DFT results

1. rhombohedral silver indium disulfide (R-3m, #166): HSE06 calculated band gap 2.0 eV; vs lab value: AgInS2 (chalcopyrite, I-42d): band gap 1.87 eV (300 K)
2. rhombohedral KSr2Ir (R-3m, #166): r²SCAN+rVV10 formation energy 0.1 eV per atom
3. 3R-copper scandium oxide: r²SCAN, with a core hole mean O 1s binding energy with a core hole 529.66 eV, range of the O 1s binding energies over the sites 0.00 eV
4. orthorhombic SrB2C8 (Pnna, #52): HSE06 calculated band gap 0.6 eV